First-principles data

N12 predicts that V_Al (q = 0) in orthorhombic Al3Zr2Hf2 (space group Cmmm, no. 65) (28-atom supercell, referenced to the pure elements) (remark: doubtful: it includes the strain energy of another functional's geometry) has a formation energy of 3.08 eV.

BEEF-vdW gives a neutral B vacancy (site 1 of 2) in NpB6 (space group P4/mmm) (28-atom cell, B-rich) (remark: doubtful: it includes the strain energy of another functional's geometry) a formation energy of 2.77 eV.

optB88-vdW gives Mg_Ca (q = 0) in tetragonal Au2MgCa (space group P4/mmm, no. 123) (32-atom supercell, referenced to the pure elements) (remark: doubtful: it includes the strain energy of another functional's geometry) a formation energy of 0.63 eV.

DFT-r2SCAN predicts that Bi_Eu (q = 0) in tetragonal Bi2EuO4Cl (space group P4/mmm, no. 123) (32-atom supercell, referenced to the pure elements) (remark: doubtful: it includes the strain energy of another functional's geometry) has a formation energy of 5.49 eV.